DFT results

When hexagonal TaMoN$_{2}$ [P$\bar{6}$m2] is calculated with PBEsol, the frequency of the lowest Γ-point optical mode (negative values denote imaginary frequencies) is 117.7 1/cm.

We ran MACE-MPA-0 (machine-learned potential) on YMnAu4 [P4/mmm] and found that its frequency of the lowest Γ-point optical mode (negative values denote imaginary frequencies) is 49.09 1/cm.

We ran PET-MAD-S 1.6 (machine-learned potential) on tetragonal ordered PdGe$_{0.5}$Si$_{0.5}$ [P4mm] and found that its frequency of the lowest Γ-point optical mode (negative values denote imaginary frequencies) is 86.05 1/cm.

We ran PET-OMat-S (machine-learned potential) on tetragonal CaTaGe [P4/nmm] and found that its frequency of the lowest Γ-point optical mode (negative values denote imaginary frequencies) is 108.0 1/cm.

We ran MEAM (force field) on CoPt4 [R-3m] and found that its frequency of the lowest Γ-point optical mode (negative values denote imaginary frequencies) is 50.71 1/cm.

We ran PET-OMAD-S (machine-learned potential) on hexagonal NaSrBi [P$\bar{6}$2m] and found that its frequency of the lowest Γ-point optical mode (negative values denote imaginary frequencies) is 58.36 1/cm.

When NiCu2Al [R3m] is calculated with PET-OMat-S (machine-learned potential), the frequency of the lowest Γ-point optical mode (negative values denote imaginary frequencies) is 90.64 1/cm.

When rhombohedral HgZn$_{4}$S$_{2}$Te$_{3}$ [R3m] is calculated with PBEsol, the frequency of the lowest Γ-point optical mode (negative values denote imaginary frequencies) is 18.32 1/cm.

When orthorhombic In$_{2}$SnMoO$_{8}$ [Cmmm] is calculated with PET-MAD-S 1.6 (machine-learned potential), the frequency of the lowest Γ-point optical mode (negative values denote imaginary frequencies) is -26.99 1/cm.

When LaYCu2Si2 [P-3m1] is calculated with PBEsol, the frequency of the lowest Γ-point optical mode (negative values denote imaginary frequencies) is 90.45 1/cm.

When Hf3Fe2In [P4/mmm] is calculated with PBEsol, the frequency of the lowest Γ-point optical mode (negative values denote imaginary frequencies) is 53.69 1/cm.

When cubic Cs$_{2}$TaBr$_{6}$ [Fm$\bar{3}$m] is calculated with PBEsol, the frequency of the lowest Γ-point optical mode (negative values denote imaginary frequencies) is 39.45 1/cm.

We ran PET-OMat-S (machine-learned potential) on CoGaGe [F-43m] and found that its frequency of the lowest Γ-point optical mode (negative values denote imaginary frequencies) is 174.5 1/cm.

When Y2Pt6Si [C2/m] is calculated with PET-MAD-S 1.6 (machine-learned potential), the frequency of the lowest Γ-point optical mode (negative values denote imaginary frequencies) is 56.36 1/cm.

We ran PBEsol on monoclinic ordered AgTe$_{1.5}$S$_{0.5}$ [Cc] and found that its frequency of the lowest Γ-point optical mode (negative values denote imaginary frequencies) is 21.70 1/cm.

When CsRbPtC2 [P3m1] is calculated with MACE-MPA-0 (machine-learned potential), the frequency of the lowest Γ-point optical mode (negative values denote imaginary frequencies) is 31.05 1/cm.

When tetragonal ordered Mg$_{0.2}$Cd$_{0.8}$O [I4/mmm] is calculated with PBEsol, the frequency of the lowest Γ-point optical mode (negative values denote imaginary frequencies) is 60.59 1/cm.

We ran PBEsol on rhombohedral Ga$_{4}$AlN$_{2}$As$_{3}$ [R3m] and found that its frequency of the lowest Γ-point optical mode (negative values denote imaginary frequencies) is 44.05 1/cm.

When orthorhombic ordered Rb$_{0.5}$Li$_{0.5}$Br [Immm] is calculated with PET-OMAD-S (machine-learned potential), the frequency of the lowest Γ-point optical mode (negative values denote imaginary frequencies) is 14.35 1/cm.

When monoclinic CrIrNi [P2$_{1}$/m] is calculated with PBEsol, the frequency of the lowest Γ-point optical mode (negative values denote imaginary frequencies) is 127.3 1/cm.

When orthorhombic Cr$_{5}$Fe$_{3}$ [Cmmm] is calculated with PBEsol, the frequency of the lowest Γ-point optical mode (negative values denote imaginary frequencies) is 75.68 1/cm.

We ran PET-MAD-S 1.6 (machine-learned potential) on tetragonal BeCN$_{2}$ [I$\bar{4}$m2] and found that its frequency of the lowest Γ-point optical mode (negative values denote imaginary frequencies) is 336.6 1/cm.

We ran PET-OMat-S (machine-learned potential) on Hf4ZnGa [P4/mcc] and found that its frequency of the lowest Γ-point optical mode (negative values denote imaginary frequencies) is 66.72 1/cm.

We ran vdW-DF2 on monoclinic Cu$_{2}$Sb$_{2}$Se$_{5}$ [C2/m] and found that its frequency of the lowest Γ-point optical mode (negative values denote imaginary frequencies) is 25.92 1/cm.